DFT results

* tetragonal SrAg2Bi2 intermetallic (P4/nmm, No. 129), (1 0 0) face, 9.5-Å-thick slab: MACE-MPA-0 (machine-learned potential) surface energy σ 0.42 J/m^2
* La3Zn2Sn2 (Immm), neutral La vacancy (7-fold site), 35-atom cell: r2SCAN+D3(BJ) DOS near EF (about ±0.4 eV) 0.718 states/eV per atom
* HfPtSi (Pnma), As substituting for Si, 1 in 8: optB88-vdW calculated highest occupied to lowest unoccupied eigenvalue gap 0.000 eV
* monoclinic CoNa2F2Cl2 (C2/m, No. 12): TASK largest atomic spin magnetic moment 2.713 μ_B